Simulation summary

Within r2SCAN, Sn2GeSi in Pmm2 (-0.75% biaxial strain in the (100) plane) is found to have a lattice constant a of 4.259 Å, a lattice constant b of 4.263 Å, a lattice constant c of 6.069 Å, a density of 5.095 g/cm³, a mean distance to the nearest neighbour of 2.550 Å and a shortest distance from Ge to its first shell of neighbours of 2.488 Å.
Within PBE, Pb8HgAu in C222, No. 21 (biaxially strained by +1.5% in the (010) plane) is found to have a mean in-plane stress, positive in tension of 0.678 GPa.
A 2D sheet of AlS (in the unit cell of GaS) was studied in r2SCAN (remark: doubtful), where its electron affinity equals 3.8 eV.
Within PBEsol, B4N3P in Cm, No. 8 (biaxially strained by +1.5% in the (001) plane) (remark: without LO-TO splitting) is found to have a highest zone-center phonon of 1063 cm⁻¹.
Y2GeSiO7 in Cm, No. 8 was studied in LDA (remark: doubtful: it includes the strain energy of another functional's geometry), where its formation energy equals -3.2 eV per atom.
Within PET-OMAD-S (machine-learned potential), SnSi4C5 in P3m1, No. 156 (biaxially strained by +0.8% in the (0001) plane) is found to have a lowest optical phonon at the zone centre (negative if imaginary) of 99.24 cm⁻¹.
Within PBE, δ-HfN (biaxially strained by -2.4% in the (001) plane) is found to have a lowest optical phonon at the zone centre (negative if imaginary) of 459.4 cm⁻¹.
Cd2STe in P3m1, No. 156 (biaxially strained by +2% in the (0001) plane) was studied in PET-OMat-S (machine-learned potential), where its energy relative to the unstrained cell equals 5.335 meV/atom and its mean in-plane stress, positive in tension equals 1.355 GPa.
Within PET-OMat-S (machine-learned potential), Ti2N2O in Cc, No. 9 (biaxially strained by -3.6% in the (001) plane) is found to have an energy relative to the unstrained cell of 41.04 meV/atom and a mean in-plane stress, positive in tension of -17.97 GPa.
Within PBE, VZrSe4 in Pc, No. 7 is found to have a magnetic moment of 0.2 μB per atom.
WSnO5 in Pmc21, No. 26 was studied in PBEsol, where its volume equals 16 Å³ per atom.
Ba2Si3 in Imm2, No. 44 (in the unit cell of Ba2Ge3) was studied in PBEsol, where its calculated band gap equals 0.0 eV.